rhombohedral-stacked MoSe2 bilayer in the AbA BcB configuration, under a normal load of 2 GPa, stacking sequence read from the bottom, uppercase = anion
functional: HSE06-D3(BJ) on r2SCAN+rVV10 geometries
remark: not checked against measurements
electrostatic potential jump from the vacuum below to the vacuum above: -73.0 mV

parallel bilayer of H-WTe2 on H-MoTe2 in AbA AbA stacking, sites labeled bottom to top, uppercase for anions and lowercase for cations, strained to the same lattice parameter
functional: HSE06-D3(BJ) on r2SCAN+rVV10 geometries
remark: not checked against measurements
electrostatic potential jump from the vacuum below to the vacuum above: 13.5 mV

untwisted (0°) bilayer of PtSe2 atop ZrS2 with the stacking sequence AbC AbC, sites labeled bottom to top, uppercase for anions and lowercase for cations, strained to the same lattice parameter
functional: optB86b-vdW
remark: not checked against measurements
electrostatic potential jump from the vacuum below to the vacuum above: 39.2 mV
interlayer shear mode of rigid layers: 20.4 cm^-1
LB mode frequency (rigid-layer approximation): 33.7 cm^-1

a parallel bilayer of CdI2-type PbCl2 on InSe in AbbA CaB stacking, sites lettered from the bottom, anions in capitals, strained to a common lattice
functional: optB86b-vdW
remark: not checked against measurements
electrostatic potential jump from the vacuum below to the vacuum above: 28.2 mV
interlayer shear mode of rigid layers: 15.1 cm^-1
LB mode frequency (rigid-layer approximation): 24.1 cm^-1

parallel bilayer of PtS2 on GaS midway between AbbA BcA and AbbA CaB stacking, sites labeled bottom to top, uppercase for anions and lowercase for cations, strained to the same lattice parameter
functional: HSE06-D3(BJ) on r2SCAN+rVV10 geometries
remark: not checked against measurements
electrostatic potential jump from the vacuum below to the vacuum above: -85.4 mV

parallel bilayer of SnSe2 on GaSe in AbbA AbC stacking, sites labeled bottom to top, uppercase for anions and lowercase for cations, strained to the same lattice parameter
functional: rev-vdW-DF2
remark: not checked against measurements
electrostatic potential jump from the vacuum below to the vacuum above: -87.2 mV

antiparallel bilayer of SnS2 on H-MoTe2 midway between AbA BaC and AbA CbA stacking, sites labeled bottom to top, uppercase for anions and lowercase for cations, strained to the same lattice parameter
functional: HSE06-D3(BJ) on r2SCAN+rVV10 geometries
remark: not checked against measurements
electrostatic potential jump from the vacuum below to the vacuum above: -36.3 mV

a 3-layer stack of H-MoTe2 in AbA BaB AbA stacking, sites lettered from the bottom, anions in capitals
functional: HSE06-D3(BJ) on r2SCAN+rVV10 geometries
remark: not checked against measurements
electrostatic potential jump from the vacuum below to the vacuum above: 0.0 mV
2D electric polarization along the upward surface normal: 0.000 pC/m

parallel bilayer of ZrS2 on H-MoTe2 in AbA BcA stacking, sites labeled bottom to top, uppercase for anions and lowercase for cations, strained to the same lattice parameter
functional: rev-vdW-DF2
remark: not checked against measurements; rough, as the gap is nearly or fully closed
electrostatic potential jump from the vacuum below to the vacuum above: -439.6 mV
interlayer shear mode of rigid layers: 19.5 cm^-1
LB mode frequency (rigid-layer approximation): 36.0 cm^-1

stack of α-In2Se3-type In2S3 (fourfold side up), α-In2Se3-type In2S3 (fourfold side down) and α-In2Se3-type In2S3 (fourfold side down) (bottom to top) in AcBbA BcCaB CaAbC stacking, sites labeled bottom to top, uppercase for anions and lowercase for cations
functional: HSE06-D3(BJ) on r2SCAN+rVV10 geometries
remark: not checked against measurements
electrostatic potential jump from the vacuum below to the vacuum above: -1701.6 mV
2D electric polarization along the upward surface normal: -15.066 pC/m

5-layer stack of BN in Ab Ca Bc Cb Bc stacking, sites labeled bottom to top, uppercase for anions and lowercase for cations
functional: HSE06-D3(BJ) on r2SCAN+rVV10 geometries
remark: not checked against measurements
electrostatic potential jump from the vacuum below to the vacuum above: -232.1 mV
2D electric polarization along the upward surface normal: -2.055 pC/m

antiparallel PtSe2 homobilayer with the stacking sequence AbC AcB, in-plane lattice strained -4% along both axes, site letters run upward, cations lowercase and anions uppercase
functional: HSE06-D3(BJ) on r2SCAN+rVV10 geometries
remark: not checked against measurements
electrostatic potential jump from the vacuum below to the vacuum above: 65.6 mV